Calculated properties

## gaseous C6F6, name: hexafluorobenzene
G0W0@ωB97X-D3(BJ)//ωB97X-D3(BJ) results
remark: not checked against measurements
binding energy of occupied level 16 counted down from the HOMO, degenerate levels counted once: 39.2 eV